With DFT-r2SCAN, we obtain for C on Si's site with added F near the interface of nitrided SiO2 on the polar faces of 4H-SiC (Si-face 4H-SiC(0001)/nitrided SiO2 interface 1, 5.8 Å on the 4H-SiC side) (remark: one site in one model; the same calculation in HSE06 missed its lab check) a thermodynamic transition level ε(+1/-1) relative to the 4H-SiC valence band maximum of 1.46 eV.